Relaxed structures from a DFT study of the Mo vacancy on Si-terminated C11b MoSi2(112)

They can include metastable forms and reference structures, such as a clean host or a free molecule. Learned potentials proposed many of the starting structures, and made any amorphous part.

A slab (Mo59Si150), relaxed in r2SCAN with the first 90 atoms held:
209
Lattice="13.5521 13.584 0 -13.5521 9.056 0 0 0 24" pbc="T T F"
Si -1.136 2.264 6.5
Si -5.653 6.792 6.5
Si -1.136 6.792 6.5
Si 3.382 6.792 6.5
Si -10.17 11.32 6.5
Si -5.653 11.32 6.5
Si -1.136 11.32 6.5
Si 3.382 11.32 6.5
Si 7.899 11.32 6.5
Si -5.653 15.848 6.5
Si -1.136 15.848 6.5
Si 3.382 15.848 6.5
Si 7.899 15.848 6.5
Si -1.136 20.376 6.5
Si 3.382 20.376 6.5
Si -2.29 4.528 7.168
Si 2.228 4.528 7.168
Si -11.325 9.056 7.168
Si -6.807 9.056 7.168
Si -2.29 9.056 7.168
Si 2.228 9.056 7.168
Si 6.745 9.056 7.168
Si -6.807 13.584 7.168
Si -2.29 13.584 7.168
Si 2.228 13.584 7.168
Si 6.745 13.584 7.168
Si 11.262 13.584 7.168
Si -2.29 18.112 7.168
Si 2.228 18.112 7.168
Si 6.745 18.112 7.168
Mo 1.113 2.264 7.814
Mo -7.921 6.792 7.814
Mo -3.404 6.792 7.814
Mo 1.113 6.792 7.814
Mo 5.631 6.792 7.814
Mo -7.921 11.32 7.814
Mo -3.404 11.32 7.814
Mo 1.113 11.32 7.814
Mo 5.631 11.32 7.814
Mo 10.148 11.32 7.814
Mo -3.404 15.848 7.814
Mo 1.113 15.848 7.814
Mo 5.631 15.848 7.814
Mo 10.148 15.848 7.814
Mo 1.113 20.376 7.814
Si -0.001 0 8.459
Si -4.518 4.528 8.459
Si -0.001 4.528 8.459
Si 4.516 4.528 8.459
Si -9.036 9.056 8.459
Si -4.518 9.056 8.459
Si -0.001 9.056 8.459
Si 4.516 9.056 8.459
Si 9.034 9.056 8.459
Si -4.518 13.584 8.459
Si -0.001 13.584 8.459
Si 4.516 13.584 8.459
Si 9.034 13.584 8.459
Si -0.001 18.112 8.459
Si 4.516 18.112 8.459
Si -1.155 2.264 9.128
Si -5.672 6.792 9.128
Si -1.155 6.792 9.128
Si 3.362 6.792 9.128
Si -10.19 11.32 9.128
Si -5.672 11.32 9.128
Si -1.155 11.32 9.128
Si 3.362 11.32 9.128
Si 7.88 11.32 9.128
Si -5.672 15.848 9.128
Si -1.155 15.848 9.128
Si 3.362 15.848 9.128
Si 7.88 15.848 9.128
Si -1.155 20.376 9.128
Si 3.362 20.376 9.128
Mo -2.269 4.528 9.773
Mo 2.248 4.528 9.773
Mo -11.304 9.056 9.773
Mo -6.787 9.056 9.773
Mo -2.269 9.056 9.773
Mo 2.248 9.056 9.773
Mo 6.765 9.056 9.773
Mo -6.787 13.584 9.773
Mo -2.269 13.584 9.773
Mo 2.248 13.584 9.773
Mo 6.765 13.584 9.773
Mo 11.283 13.584 9.773
Mo -2.269 18.112 9.773
Mo 2.248 18.112 9.773
Mo 6.765 18.112 9.773
Si 1.118 2.271 10.418
Si -7.919 6.785 10.423
Si -3.401 6.786 10.418
Si 1.118 6.794 10.418
Si 5.628 6.79 10.408
Si -7.918 11.315 10.418
Si -3.402 11.306 10.416
Si 1.118 11.316 10.414
Si 5.631 11.32 10.416
Si 10.142 11.319 10.401
Si -3.41 15.846 10.39
Si 5.638 15.849 10.416
Si 10.152 15.846 10.416
Si 1.115 15.855 10.373
Si 1.117 20.374 10.409
Si -4.547 4.527 11.092
Si -0.024 4.532 11.091
Si 4.493 4.528 11.093
Si -9.06 9.049 11.095
Si -4.544 9.05 11.093
Si -0.022 9.05 11.091
Si 4.496 9.059 11.097
Si 9.03 9.06 11.103
Si -4.544 13.574 11.091
Si -0.018 13.564 11.083
Si 4.493 13.592 11.09
Si 9.005 13.587 11.092
Si 13.529 13.594 11.089
Si -0.002 18.117 11.128
Si 4.484 18.113 11.095
Mo -1.147 2.278 11.733
Mo -5.662 6.792 11.736
Mo -1.145 6.797 11.736
Mo 3.375 6.791 11.736
Mo -10.177 11.32 11.736
Mo -5.661 11.317 11.738
Mo -1.147 11.306 11.727
Mo 3.369 11.321 11.749
Mo 7.891 11.325 11.733
Mo -5.655 15.846 11.729
Mo 3.372 15.842 11.714
Mo 7.891 15.845 11.735
Mo -1.15 20.395 11.718
Mo 3.372 20.382 11.726
Mo -1.133 15.845 11.761
Si -2.296 4.519 12.311
Si 2.223 4.546 12.315
Si -6.817 9.03 12.315
Si -2.295 9.04 12.314
Si 6.749 9.043 12.314
Si -11.335 9.077 12.311
Si 2.225 9.069 12.316
Si -2.291 13.522 12.3
Si -6.813 13.565 12.315
Si 2.229 13.606 12.303
Si 6.735 13.569 12.321
Si 11.253 13.594 12.311
Si -2.224 18.108 12.307
Si 6.727 18.099 12.317
Si 2.268 18.12 12.449
Si 1.114 15.84 12.979
Si 10.148 11.347 13.138
Si -3.437 15.886 13.078
Si 1.099 20.34 13.132
Si 1.122 2.249 13.197
Si -3.392 2.284 13.2
Si -7.929 6.804 13.205
Si -3.393 6.813 13.199
Si 1.127 6.781 13.197
Si 5.649 6.804 13.199
Si -7.915 11.323 13.192
Si -3.391 11.336 13.211
Si 1.121 11.31 13.192
Si 5.641 11.347 13.218
Si 5.644 15.851 13.175
Mo -4.57 4.529 13.641
Mo -0.055 4.541 13.641
Mo 4.469 4.523 13.643
Mo -9.096 9.046 13.644
Mo 4.475 9.049 13.644
Mo -4.574 9.053 13.641
Mo -0.053 9.068 13.641
Mo 9.01 9.062 13.639
Mo -4.563 13.598 13.638
Mo -0.049 13.576 13.608
Mo 4.449 13.601 13.639
Mo 8.977 13.582 13.645
Mo 13.481 13.603 13.633
Mo 4.509 18.09 13.626
Si -1.128 2.32 14.312
Si 3.393 6.735 14.317
Si -5.65 6.855 14.307
Si -1.119 6.861 14.317
Si -10.167 11.247 14.319
Si 3.378 11.252 14.325
Si -5.64 11.388 14.319
Si -1.109 11.395 14.322
Si 7.92 11.384 14.315
Si -5.641 15.922 14.31
Si 3.342 15.936 14.322
Si 7.914 15.923 14.311
Si 3.323 20.187 14.349
Si -1.063 20.368 14.304
Si -0.982 16.136 14.382
Si -2.343 14.069 14.648
Si 2.146 4.225 14.745
Si -2.372 4.824 14.741
Si -11.409 8.681 14.713
Si -6.889 9.338 14.748
Si 6.693 9.331 14.745
Si -2.378 9.381 14.742
Si 2.169 13.352 14.73
Si 11.19 13.817 14.739
Si -6.876 13.852 14.75
Si -2.266 18.322 14.71
Si -6.889 4.814 14.761
Si 2.149 8.78 14.752
Si 6.641 13.917 14.759
Si 1.118 15.519 15.422

A slab (Mo59Si150), relaxed in r2SCAN with the first 90 atoms held:
209
Lattice="13.5521 13.584 0 -13.5521 9.056 0 0 0 24" pbc="T T F"
Si -1.136 2.264 6.5
Si -5.653 6.792 6.5
Si -1.136 6.792 6.5
Si 3.382 6.792 6.5
Si -10.17 11.32 6.5
Si -5.653 11.32 6.5
Si -1.136 11.32 6.5
Si 3.382 11.32 6.5
Si 7.899 11.32 6.5
Si -5.653 15.848 6.5
Si -1.136 15.848 6.5
Si 3.382 15.848 6.5
Si 7.899 15.848 6.5
Si -1.136 20.376 6.5
Si 3.382 20.376 6.5
Si -2.29 4.528 7.168
Si 2.228 4.528 7.168
Si -11.325 9.056 7.168
Si -6.807 9.056 7.168
Si -2.29 9.056 7.168
Si 2.228 9.056 7.168
Si 6.745 9.056 7.168
Si -6.807 13.584 7.168
Si -2.29 13.584 7.168
Si 2.228 13.584 7.168
Si 6.745 13.584 7.168
Si 11.262 13.584 7.168
Si -2.29 18.112 7.168
Si 2.228 18.112 7.168
Si 6.745 18.112 7.168
Mo 1.113 2.264 7.814
Mo -7.921 6.792 7.814
Mo -3.404 6.792 7.814
Mo 1.113 6.792 7.814
Mo 5.631 6.792 7.814
Mo -7.921 11.32 7.814
Mo -3.404 11.32 7.814
Mo 1.113 11.32 7.814
Mo 5.631 11.32 7.814
Mo 10.148 11.32 7.814
Mo -3.404 15.848 7.814
Mo 1.113 15.848 7.814
Mo 5.631 15.848 7.814
Mo 10.148 15.848 7.814
Mo 1.113 20.376 7.814
Si -0.001 0 8.459
Si -4.518 4.528 8.459
Si -0.001 4.528 8.459
Si 4.516 4.528 8.459
Si -9.036 9.056 8.459
Si -4.518 9.056 8.459
Si -0.001 9.056 8.459
Si 4.516 9.056 8.459
Si 9.034 9.056 8.459
Si -4.518 13.584 8.459
Si -0.001 13.584 8.459
Si 4.516 13.584 8.459
Si 9.034 13.584 8.459
Si -0.001 18.112 8.459
Si 4.516 18.112 8.459
Si -1.155 2.264 9.128
Si -5.672 6.792 9.128
Si -1.155 6.792 9.128
Si 3.362 6.792 9.128
Si -10.19 11.32 9.128
Si -5.672 11.32 9.128
Si -1.155 11.32 9.128
Si 3.362 11.32 9.128
Si 7.88 11.32 9.128
Si -5.672 15.848 9.128
Si -1.155 15.848 9.128
Si 3.362 15.848 9.128
Si 7.88 15.848 9.128
Si -1.155 20.376 9.128
Si 3.362 20.376 9.128
Mo -2.269 4.528 9.773
Mo 2.248 4.528 9.773
Mo -11.304 9.056 9.773
Mo -6.787 9.056 9.773
Mo -2.269 9.056 9.773
Mo 2.248 9.056 9.773
Mo 6.765 9.056 9.773
Mo -6.787 13.584 9.773
Mo -2.269 13.584 9.773
Mo 2.248 13.584 9.773
Mo 6.765 13.584 9.773
Mo 11.283 13.584 9.773
Mo -2.269 18.112 9.773
Mo 2.248 18.112 9.773
Mo 6.765 18.112 9.773
Si 1.119 2.26 10.42
Si -7.907 6.795 10.408
Si -3.397 6.784 10.416
Si 1.112 6.788 10.404
Si 5.632 6.785 10.4
Si -7.914 11.31 10.419
Si -3.396 11.307 10.414
Si 1.102 11.318 10.395
Si 5.619 11.329 10.373
Si 10.148 11.326 10.394
Si -3.405 15.838 10.397
Si 1.119 15.83 10.386
Si 10.15 15.843 10.418
Si 5.64 15.851 10.407
Si 1.115 20.392 10.398
Si 8.986 9.057 10.961
Si 0.012 18.101 11.023
Si -4.541 4.523 11.096
Si -0.019 4.526 11.099
Si 4.491 4.527 11.094
Si -4.535 9.042 11.088
Si -9.055 9.062 11.093
Si -0.016 9.051 11.093
Si 4.463 9.083 11.074
Si -4.541 13.561 11.083
Si -0.02 13.562 11.09
Si 4.491 13.615 11.081
Si 8.994 13.592 11.086
Si 13.528 13.583 11.095
Si 4.51 18.127 11.076
Mo -10.17 6.803 11.706
Mo -5.659 6.79 11.736
Mo -1.138 6.791 11.742
Mo 3.389 6.815 11.731
Mo -10.179 11.322 11.734
Mo -5.652 11.298 11.726
Mo -1.142 11.312 11.734
Mo 7.874 11.284 11.749
Mo 3.36 11.355 11.719
Mo -1.132 15.808 11.69
Mo 3.362 15.87 11.715
Mo 7.874 15.863 11.746
Mo -1.158 2.265 11.76
Mo -5.616 15.918 11.817
Mo -1.14 20.363 11.775
Si -2.29 4.514 12.318
Si 2.248 4.53 12.33
Si -11.317 9.044 12.324
Si -6.812 9.047 12.314
Si -2.289 9.039 12.316
Si 6.663 8.989 12.274
Si 2.239 9.083 12.332
Si -6.813 13.467 12.313
Si -2.289 13.519 12.309
Si 2.201 13.617 12.313
Si -2.023 18.028 12.259
Si 2.296 18.117 12.328
Si 6.74 18.115 12.32
Si 6.764 13.582 12.381
Si 11.265 13.569 12.363
Si 10.077 11.395 13.005
Si 5.532 11.474 12.999
Si 1.167 20.393 13.047
Si 5.576 6.891 13.149
Si -3.387 15.729 13.088
Si 1.092 15.848 13.125
Si 1.137 2.308 13.173
Si -7.878 6.819 13.198
Si -3.392 6.808 13.192
Si 1.131 6.823 13.168
Si -3.383 11.32 13.193
Si 1.116 11.363 13.197
Si 10.127 15.84 13.189
Si 5.613 15.881 13.15
Si -7.889 11.344 13.258
Si 8.877 9.071 13.483
Mo -0.029 0.03 13.641
Mo -4.568 4.517 13.649
Mo 4.479 4.56 13.614
Mo -9.092 9.048 13.647
Mo -4.566 9.041 13.636
Mo -0.033 9.071 13.637
Mo 4.491 9.144 13.615
Mo -4.544 13.52 13.605
Mo 4.43 13.644 13.615
Mo 8.971 13.577 13.639
Mo 4.476 18.125 13.61
Mo -0.035 4.546 13.652
Mo -0.081 13.621 13.654
Si -1.105 2.336 14.329
Si -10.096 6.795 14.282
Si -5.639 6.835 14.325
Si -1.106 6.875 14.327
Si 3.396 6.927 14.314
Si -10.119 11.431 14.319
Si -5.61 11.375 14.344
Si -1.106 11.389 14.327
Si 3.358 11.405 14.31
Si 7.895 15.891 14.328
Si 3.312 15.97 14.294
Si -1.307 16.319 14.265
Si 6.9 10.154 14.432
Si -6.704 14.402 14.48
Mo -2.391 18.779 14.455
Si -0.782 20.525 14.545
Si -2.365 4.849 14.741
Si -6.883 9.361 14.746
Si -2.369 9.368 14.747
Si -2.372 13.971 14.71
Si 1.863 18.465 14.689
Si -6.892 4.761 14.762
Si 2.196 4.824 14.768
Si 2.192 9.238 14.781
Si -11.407 9.461 14.753
Si 2.16 13.688 14.76
Si 6.63 13.881 14.849
Si 11.242 13.879 14.835
Si 10.119 11.844 15.452
Si 7.825 12.066 15.655

A slab (Mo59Si150), relaxed in r2SCAN with the first 90 atoms held:
209
Lattice="13.5521 13.584 0 -13.5521 9.056 0 0 0 24" pbc="T T F"
Si -1.136 2.264 6.5
Si -5.653 6.792 6.5
Si -1.136 6.792 6.5
Si 3.382 6.792 6.5
Si -10.17 11.32 6.5
Si -5.653 11.32 6.5
Si -1.136 11.32 6.5
Si 3.382 11.32 6.5
Si 7.899 11.32 6.5
Si -5.653 15.848 6.5
Si -1.136 15.848 6.5
Si 3.382 15.848 6.5
Si 7.899 15.848 6.5
Si -1.136 20.376 6.5
Si 3.382 20.376 6.5
Si -2.29 4.528 7.168
Si 2.228 4.528 7.168
Si -11.325 9.056 7.168
Si -6.807 9.056 7.168
Si -2.29 9.056 7.168
Si 2.228 9.056 7.168
Si 6.745 9.056 7.168
Si -6.807 13.584 7.168
Si -2.29 13.584 7.168
Si 2.228 13.584 7.168
Si 6.745 13.584 7.168
Si 11.262 13.584 7.168
Si -2.29 18.112 7.168
Si 2.228 18.112 7.168
Si 6.745 18.112 7.168
Mo 1.113 2.264 7.814
Mo -7.921 6.792 7.814
Mo -3.404 6.792 7.814
Mo 1.113 6.792 7.814
Mo 5.631 6.792 7.814
Mo -7.921 11.32 7.814
Mo -3.404 11.32 7.814
Mo 1.113 11.32 7.814
Mo 5.631 11.32 7.814
Mo 10.148 11.32 7.814
Mo -3.404 15.848 7.814
Mo 1.113 15.848 7.814
Mo 5.631 15.848 7.814
Mo 10.148 15.848 7.814
Mo 1.113 20.376 7.814
Si -0.001 0 8.459
Si -4.518 4.528 8.459
Si -0.001 4.528 8.459
Si 4.516 4.528 8.459
Si -9.036 9.056 8.459
Si -4.518 9.056 8.459
Si -0.001 9.056 8.459
Si 4.516 9.056 8.459
Si 9.034 9.056 8.459
Si -4.518 13.584 8.459
Si -0.001 13.584 8.459
Si 4.516 13.584 8.459
Si 9.034 13.584 8.459
Si -0.001 18.112 8.459
Si 4.516 18.112 8.459
Si -1.155 2.264 9.128
Si -5.672 6.792 9.128
Si -1.155 6.792 9.128
Si 3.362 6.792 9.128
Si -10.19 11.32 9.128
Si -5.672 11.32 9.128
Si -1.155 11.32 9.128
Si 3.362 11.32 9.128
Si 7.88 11.32 9.128
Si -5.672 15.848 9.128
Si -1.155 15.848 9.128
Si 3.362 15.848 9.128
Si 7.88 15.848 9.128
Si -1.155 20.376 9.128
Si 3.362 20.376 9.128
Mo -2.269 4.528 9.773
Mo 2.248 4.528 9.773
Mo -11.304 9.056 9.773
Mo -6.787 9.056 9.773
Mo -2.269 9.056 9.773
Mo 2.248 9.056 9.773
Mo 6.765 9.056 9.773
Mo -6.787 13.584 9.773
Mo -2.269 13.584 9.773
Mo 2.248 13.584 9.773
Mo 6.765 13.584 9.773
Mo 11.283 13.584 9.773
Mo -2.269 18.112 9.773
Mo 2.248 18.112 9.773
Mo 6.765 18.112 9.773
Si 1.107 2.262 10.405
Si -7.907 6.789 10.412
Si -3.4 6.792 10.416
Si 1.119 6.787 10.416
Si 5.631 6.788 10.415
Si -7.917 11.316 10.418
Si -3.399 11.313 10.419
Si 1.119 11.311 10.416
Si 5.624 11.318 10.406
Si 10.143 11.321 10.39
Si -3.405 15.838 10.408
Si 1.109 15.843 10.405
Si 5.629 15.847 10.415
Si 10.143 15.847 10.4
Si 1.102 20.383 10.386
Si -4.547 4.534 11.088
Si -0.019 4.531 11.092
Si 4.489 4.524 11.1
Si -9.052 9.046 11.076
Si -4.54 9.056 11.094
Si -0.021 9.052 11.09
Si 4.494 9.054 11.099
Si 9.018 9.06 11.099
Si -4.543 13.584 11.099
Si -0.014 13.561 11.087
Si 4.488 13.585 11.096
Si 9.028 13.6 11.099
Si 13.521 13.587 11.116
Si -0.015 18.102 11.12
Si 4.493 18.118 11.084
Mo -1.154 2.278 11.712
Mo -5.661 6.794 11.729
Mo -1.141 6.793 11.731
Mo 3.372 6.787 11.745
Mo -10.192 11.309 11.735
Mo -5.664 11.323 11.739
Mo -1.142 11.306 11.728
Mo 3.371 11.321 11.742
Mo 7.887 11.337 11.72
Mo -1.139 15.818 11.705
Mo -5.661 15.851 11.734
Mo 3.357 15.862 11.748
Mo 7.885 15.855 11.731
Mo 3.357 20.372 11.713
Mo -1.144 20.384 11.769
Si -2.299 4.55 12.304
Si 2.214 4.481 12.326
Si -6.807 9.043 12.311
Si -2.295 9.037 12.312
Si 2.225 9.04 12.318
Si -11.278 9.057 12.308
Si 6.755 9.062 12.326
Si -2.291 13.537 12.303
Si -6.81 13.57 12.314
Si 2.218 13.593 12.319
Si 6.738 13.589 12.31
Si -2.243 17.983 12.293
Si 2.259 18.106 12.324
Si 6.737 18.106 12.313
Si 11.33 13.598 12.384
Si -3.413 2.304 13.121
Si 10.059 11.415 13.054
Si 1.104 20.267 13.065
Si 1.076 2.195 13.169
Si -7.888 6.81 13.208
Si -3.388 6.805 13.211
Si 1.109 6.8 13.19
Si 5.644 6.806 13.182
Si -7.895 11.343 13.225
Si -3.385 11.338 13.216
Si 1.122 11.328 13.184
Si 5.645 11.345 13.207
Si 1.073 15.841 13.186
Si -3.392 15.898 13.161
Si 5.639 15.866 13.227
Mo -4.58 4.539 13.635
Mo -0.067 4.504 13.641
Mo -0.05 9.047 13.643
Mo -9.064 9.051 13.603
Mo -4.571 9.056 13.641
Mo 4.472 9.061 13.649
Mo 8.985 9.095 13.618
Mo -4.563 13.603 13.648
Mo -0.055 13.566 13.629
Mo 4.45 13.594 13.643
Mo 8.995 13.62 13.642
Mo 4.47 18.122 13.621
Mo 4.452 4.519 13.656
Si -1.171 2.251 14.295
Si -10.167 6.844 14.281
Si -5.638 6.849 14.311
Si -1.152 6.81 14.313
Si 3.399 6.86 14.323
Si -10.181 11.273 14.293
Si -5.628 11.384 14.324
Si -1.117 11.382 14.318
Si 3.385 11.363 14.32
Si 7.872 11.399 14.31
Si -5.626 15.936 14.313
Si 3.312 15.928 14.32
Si 7.901 15.915 14.314
Si -1.033 16.153 14.337
Si -2.144 18.934 14.417
Si -0.895 20.969 14.368
Si -2.359 4.603 14.741
Si 2.128 4.867 14.743
Si -11.499 9.056 14.711
Si -2.368 9.343 14.743
Si -6.883 13.883 14.743
Si -2.328 14.056 14.673
Si -6.903 4.803 14.76
Si 6.709 9.241 14.773
Si -6.894 9.318 14.754
Si 2.147 9.292 14.759
Si 2.15 13.633 14.764
Si 6.681 13.806 14.752
Si 2.093 18.291 14.762
Si 11.19 13.815 14.862
Mo 1.208 20.477 15.483

A slab (Mo59Si150), relaxed in r2SCAN with the first 90 atoms held:
209
Lattice="13.5521 13.584 0 -13.5521 9.056 0 0 0 24" pbc="T T F"
Si -1.136 2.264 6.5
Si -5.653 6.792 6.5
Si -1.136 6.792 6.5
Si 3.382 6.792 6.5
Si -10.17 11.32 6.5
Si -5.653 11.32 6.5
Si -1.136 11.32 6.5
Si 3.382 11.32 6.5
Si 7.899 11.32 6.5
Si -5.653 15.848 6.5
Si -1.136 15.848 6.5
Si 3.382 15.848 6.5
Si 7.899 15.848 6.5
Si -1.136 20.376 6.5
Si 3.382 20.376 6.5
Si -2.29 4.528 7.168
Si 2.228 4.528 7.168
Si -11.325 9.056 7.168
Si -6.807 9.056 7.168
Si -2.29 9.056 7.168
Si 2.228 9.056 7.168
Si 6.745 9.056 7.168
Si -6.807 13.584 7.168
Si -2.29 13.584 7.168
Si 2.228 13.584 7.168
Si 6.745 13.584 7.168
Si 11.262 13.584 7.168
Si -2.29 18.112 7.168
Si 2.228 18.112 7.168
Si 6.745 18.112 7.168
Mo 1.113 2.264 7.814
Mo -7.921 6.792 7.814
Mo -3.404 6.792 7.814
Mo 1.113 6.792 7.814
Mo 5.631 6.792 7.814
Mo -7.921 11.32 7.814
Mo -3.404 11.32 7.814
Mo 1.113 11.32 7.814
Mo 5.631 11.32 7.814
Mo 10.148 11.32 7.814
Mo -3.404 15.848 7.814
Mo 1.113 15.848 7.814
Mo 5.631 15.848 7.814
Mo 10.148 15.848 7.814
Mo 1.113 20.376 7.814
Si -0.001 0 8.459
Si -4.518 4.528 8.459
Si -0.001 4.528 8.459
Si 4.516 4.528 8.459
Si -9.036 9.056 8.459
Si -4.518 9.056 8.459
Si -0.001 9.056 8.459
Si 4.516 9.056 8.459
Si 9.034 9.056 8.459
Si -4.518 13.584 8.459
Si -0.001 13.584 8.459
Si 4.516 13.584 8.459
Si 9.034 13.584 8.459
Si -0.001 18.112 8.459
Si 4.516 18.112 8.459
Si -1.155 2.264 9.128
Si -5.672 6.792 9.128
Si -1.155 6.792 9.128
Si 3.362 6.792 9.128
Si -10.19 11.32 9.128
Si -5.672 11.32 9.128
Si -1.155 11.32 9.128
Si 3.362 11.32 9.128
Si 7.88 11.32 9.128
Si -5.672 15.848 9.128
Si -1.155 15.848 9.128
Si 3.362 15.848 9.128
Si 7.88 15.848 9.128
Si -1.155 20.376 9.128
Si 3.362 20.376 9.128
Mo -2.269 4.528 9.773
Mo 2.248 4.528 9.773
Mo -11.304 9.056 9.773
Mo -6.787 9.056 9.773
Mo -2.269 9.056 9.773
Mo 2.248 9.056 9.773
Mo 6.765 9.056 9.773
Mo -6.787 13.584 9.773
Mo -2.269 13.584 9.773
Mo 2.248 13.584 9.773
Mo 6.765 13.584 9.773
Mo 11.283 13.584 9.773
Mo -2.269 18.112 9.773
Mo 2.248 18.112 9.773
Mo 6.765 18.112 9.773
Si 1.115 2.265 10.418
Si -7.925 6.786 10.372
Si -3.397 6.784 10.417
Si 1.118 6.787 10.416
Si 5.636 6.788 10.418
Si -7.917 11.32 10.415
Si -3.402 11.313 10.42
Si 1.117 11.313 10.417
Si 5.636 11.312 10.417
Si 10.146 11.316 10.411
Si -3.402 15.844 10.412
Si 1.11 15.846 10.399
Si 10.151 15.847 10.423
Si 5.635 15.851 10.411
Si 1.103 20.373 10.392
Si -4.553 4.528 11.096
Si -0.031 4.529 11.093
Si 4.493 4.531 11.091
Si -4.544 9.047 11.091
Si -9.059 9.075 11.084
Si -0.026 9.054 11.092
Si 4.495 9.052 11.091
Si 9.013 9.055 11.094
Si -4.542 13.58 11.095
Si -0.027 13.581 11.095
Si 4.499 13.576 11.091
Si 9.011 13.59 11.091
Si 13.524 13.592 11.09
Si -0.001 18.112 11.104
Si 4.52 18.103 11.137
Mo -1.145 2.266 11.739
Mo -10.175 6.814 11.742
Mo -5.668 6.796 11.715
Mo -1.144 6.796 11.734
Mo 3.373 6.793 11.738
Mo -10.182 11.336 11.726
Mo -5.67 11.317 11.749
Mo -1.146 11.32 11.736
Mo 3.374 11.311 11.735
Mo 7.892 11.318 11.736
Mo -5.66 15.847 11.739
Mo -1.14 15.848 11.733
Mo 3.372 15.834 11.714
Mo 7.891 15.841 11.735
Mo -1.142 20.383 11.728
Si -2.309 4.514 12.319
Si 2.219 4.518 12.309
Si -6.813 9.037 12.303
Si -2.297 9.043 12.314
Si 2.222 9.039 12.313
Si 6.743 9.042 12.315
Si -11.331 9.07 12.313
Si 2.225 13.544 12.297
Si -6.811 13.571 12.314
Si -2.293 13.567 12.316
Si 6.742 13.563 12.308
Si 11.254 13.573 12.313
Si -2.286 18.102 12.311
Si 2.303 18.107 12.314
Si -6.771 4.523 12.448
Si -7.926 6.777 12.98
Si 1.119 15.879 13.111
Si 5.598 15.878 13.143
Si 1.086 20.402 13.096
Si -3.412 2.285 13.2
Si 1.131 2.284 13.213
Si -3.386 6.819 13.177
Si 1.123 6.813 13.196
Si 5.64 6.812 13.195
Si -7.923 11.335 13.208
Si -3.393 11.329 13.214
Si 1.126 11.342 13.201
Si 5.64 11.344 13.195
Si 10.165 11.346 13.203
Si -3.385 15.87 13.196
Mo -4.528 4.542 13.628
Mo -0.053 4.532 13.642
Mo 4.461 4.528 13.642
Mo -4.584 9.036 13.638
Mo -9.103 9.073 13.621
Mo -0.058 9.062 13.642
Mo 4.465 9.056 13.642
Mo 8.987 9.057 13.644
Mo -4.565 13.586 13.646
Mo -0.043 13.601 13.648
Mo 4.453 13.578 13.635
Mo 8.981 13.585 13.636
Mo 13.5 13.587 13.641
Mo -0.036 18.124 13.636
Si -1.114 2.341 14.312
Si -5.671 6.729 14.324
Si -1.117 6.862 14.31
Si 3.396 6.859 14.32
Si -10.18 11.373 14.307
Si -5.651 11.383 14.324
Si -1.123 11.385 14.318
Si 3.408 11.393 14.325
Si 7.916 11.398 14.319
Si -5.634 15.915 14.32
Si -1.103 15.93 14.319
Si 3.501 16.106 14.31
Si -1.105 20.443 14.311
Si -10.026 6.707 14.351
Si 7.86 16.032 14.36
Si 2.149 4.816 14.738
Si -11.388 9.244 14.741
Si -6.866 9.273 14.733
Si 2.139 9.388 14.739
Si 6.662 9.379 14.743
Si -6.892 13.887 14.742
Si -2.365 13.898 14.746
Si 11.172 13.912 14.742
Si 2.181 13.995 14.674
Si 6.669 13.981 14.705
Si 2.239 18.234 14.697
Si -2.35 18.4 14.736
Si -2.374 4.845 14.76
Si -2.389 9.325 14.754
Si -7.905 7.107 15.416
